First-principles data

We ran r2SCAN+rVV10 on melt-quenched amorphous Al18.8Hf12.4Y6.4O62.5 (remark: a learned potential made the glass) and found that its dens. is 5.97 g cm⁻³.

When melt-quenched amorphous germanium-antimony-sulfur (8 at.% Ge, 56 at.% Sb and 36 at.% S) is calculated with r2SCAN+rVV10 (remark: a learned potential made the glass), the dens. is 4.91 g cm⁻³.

We ran r2SCAN on amorphous iron-tungsten-phosphorus (78 at.% Fe, 5 at.% W and 17 at.% P) (remark: a learned potential made the glass) and found that its mass density ρ_m is 8.046 g cm⁻³, its average coordination number is 12.443, its avg. bond length is 2.586 Å and its formation energy per atom is -0.032 eV per atom.

When amorphous Al56Sr27Si17 oxide is calculated with r2SCAN+rVV10 (remark: a learned potential made the glass), the mass density ρ_m is 3.343 g cm⁻³, the Young's modulus E is 84.780 GPa, the average cation coordination is 4.937, the avg. bond length is 2.083 Å and the formation energy per atom is -3.243 eV per atom.

When melt-quenched amorphous Sn10.6In10.3Ga9.5Si6.2O63.4 is calculated with r2SCAN+rVV10 (remark: a learned potential made the glass), the dens. is 5.50 g cm⁻³.

When amorphous Sb24As18Se58 is calculated with r2SCAN+rVV10 (remark: a learned potential made the glass), the mass density ρ_m is 4.871 g cm⁻³, the Young's modulus E is 16.668 GPa, the average coordination number is 2.507, the avg. bond length is 2.557 Å and the formation energy per atom is -0.120 eV per atom.

We ran r2SCAN+rVV10 on amorphous As49Ge21Te20S10 (remark: a learned potential made the glass) and found that its dens. is 4.83 g cm⁻³.

When melt-quenched amorphous Al21.7Ge13.1B2.6O62.6 is calculated with r2SCAN+rVV10 (remark: a learned potential made the glass), the mass density ρ_m is 3.637 g cm⁻³, the Young's modulus E is 110.239 GPa, the average cation coordination is 4.482, the avg. bond length is 1.783 Å and the formation energy per atom is -2.572 eV per atom.

When melt-quenched amorphous Hf15.4La10.2Zr9.5O65 is calculated with r2SCAN+rVV10 (remark: a learned potential made the glass), the mass density ρ_m is 7.297 g cm⁻³, the Young's modulus E is 113.520 GPa, the average cation coordination is 6.570, the avg. bond length is 2.233 Å and the formation energy per atom is -3.736 eV per atom.

We ran r2SCAN+rVV10 on melt-quenched amorphous Hf21.4Si8.5La4.1O66 (remark: a learned potential made the glass) and found that its mass density ρ_m is 7.381 g cm⁻³, its Young's modulus E is 112.568 GPa, its average cation coordination is 5.921, its avg. bond length is 2.095 Å and its formation energy per atom is -3.541 eV per atom.

When melt-quenched amorphous germanium-antimony-tellurium-selenium (27 at.% Ge, 7 at.% Sb, 10 at.% Te and 56 at.% Se) is calculated with r2SCAN+rVV10 (remark: a learned potential made the glass), the mass density ρ_m is 4.532 g cm⁻³, the Young's modulus E is 17.385 GPa, the average coordination number is 2.620, the avg. bond length is 2.461 Å and the formation energy per atom is -0.163 eV per atom.

When melt-quenched amorphous AsTe9 is calculated with r2SCAN+rVV10 (remark: a learned potential made the glass), the mass density ρ_m is 5.656 g cm⁻³, the Young's modulus E is 18.978 GPa, the average coordination number is 2.316 and the formation energy per atom is 0.127 eV per atom.

We ran r2SCAN on amorphous iron-yttrium-cobalt-gallium (48 at.% Fe, 19 at.% Y, 17 at.% Co and 16 at.% Ga) (remark: a learned potential made the glass) and found that its dens. is 6.81 g cm⁻³.

We ran r2SCAN+rVV10 on melt-quenched amorphous germanium-arsenic-antimony-selenium (23 at.% Ge, 18 at.% As, 18 at.% Sb and 41 at.% Se) (remark: a learned potential made the glass) and found that its dens. is 4.91 g cm⁻³.

We ran r2SCAN+rVV10 on melt-quenched amorphous germanium-antimony-tellurium (35 at.% Ge, 6 at.% Sb and 59 at.% Te) (remark: a learned potential made the glass) and found that its mass density ρ_m is 5.549 g cm⁻³, its Young's modulus E is 24.674 GPa, its average coordination number is 2.807, its avg. bond length is 2.737 Å and its formation energy per atom is 0.049 eV per atom.

When melt-quenched amorphous Ga/Si-doped Nb2O5 (15 cation % Ga and 7 cation % Si) is calculated with r2SCAN+rVV10 (remark: a learned potential made the glass), the dens. is 4.22 g cm⁻³.

When amorphous Al71Hf29 oxide is calculated with r2SCAN+rVV10 (remark: a learned potential made the glass), the dens. is 5.41 g cm⁻³.

We ran r2SCAN+rVV10 on melt-quenched amorphous (Ti0.78Zr0.22)O2 (remark: a learned potential made the glass) and found that its dens. is 4.30 g cm⁻³.

When amorphous Ta63Ti37 oxide is calculated with r2SCAN+rVV10 (remark: a learned potential made the glass), the mass density ρ_m is 6.440 g cm⁻³, the Young's modulus E is 95.328 GPa, the average cation coordination is 5.539, the avg. bond length is 1.939 Å and the formation energy per atom is -3.109 eV per atom.

When melt-quenched amorphous ZTO (Sn:Zn = 54:46) is calculated with r2SCAN+rVV10 (remark: a learned potential made the glass), the dens. is 6.28 g cm⁻³.

We ran r2SCAN+rVV10 on melt-quenched amorphous germanium-arsenic-phosphorus-selenium (16 at.% Ge, 18 at.% As, 7 at.% P and 59 at.% Se) (remark: a learned potential made the glass) and found that its dens. is 4.15 g cm⁻³.

When melt-quenched amorphous B22.7Zr8.7Si7.4Al2.5O35.8N22.9 is calculated with r2SCAN+rVV10 (remark: a learned potential made the glass), the mass density ρ_m is 3.209 g cm⁻³, the Young's modulus E is 110.401 GPa, the average cation coordination is 3.947, the avg. bond length is 1.740 Å and the formation energy per atom is -2.157 eV per atom.

When amorphous cobalt-zirconium-boron (71 at.% Co, 7 at.% Zr and 22 at.% B) is calculated with r2SCAN (remark: a learned potential made the glass), the dens. is 8.09 g cm⁻³.

We ran a learned potential on melt-quenched amorphous Si19La18.3O57N5.6 and found that its ρ_mass is 4.616 g cm⁻³, its atomic density (N) is 68.350 atoms/nm³ and its mean coordination of the cations is 5.657.